Calculations on the recoil ejection of W from the surface of W(110)-(2×1)-O, 0.5 ML O in threefold hollow sites (θ = 0° kick along the outward normal to W, 14.23 eV, anchored by 10 W-W and 2 W-O bonds, 1.14 Å below the highest atom, 1.13 nm² cell, 0 K, single trajectory) with r²SCAN molecular dynamics yield a local magnetic moment in the atomic spheres of the W at 14.84 fs of 0.00 Bohr magnetons, a local magnetic moment in the atomic spheres of the W at 27.92 fs of 0.86 Bohr magnetons, a local magnetic moment in the atomic spheres of the W at 44.95 fs of 2.17 Bohr magnetons, a local magnetic moment in the atomic spheres of the W at 62.92 fs of 2.42 Bohr magnetons, a local magnetic moment in the atomic spheres of the W at 80.92 fs of 2.66 Bohr magnetons and a local magnetic moment in the atomic spheres of the W at 104.92 fs of 3.63 Bohr magnetons.